Calculated properties

revTPSS run on triclinic Ru2P2SeS (P-1), ordered P-1 structure with 57% unlike-atom pairs (remark: doubtful: it includes the strain energy of another functional's geometry) finished: energy relative to the P-1 ordering with 36% unlike pairs = 4.540 meV/atom